First-principles data

* NiSi<sub>2</sub> [Fm-3m, no. 225], fluorite lattice, pulled along [100], free to deform laterally and in shear: r2SCAN meta-GGA elastic modulus E in the small-strain limit 89 GPa